{"formula": "C4Nb3Ta3", "sg": "#156", "xc": "PBE", "remark": "doubtful: it includes the strain energy of another functional's geometry", "energy of formation [eV/atom]": -0.4}
{"formula": "C", "case": "ultrathin sheet", "xc": "PBEsol", "lattice constant a [Å]": 2.458, "mean distance to the nearest neighbour [Å]": 1.419, "height between the outermost atoms [Å]": 0.000, "shortest distance from C to its first shell of neighbours [Å]": 1.419, "longest distance from C to its first shell of neighbours [Å]": 1.419}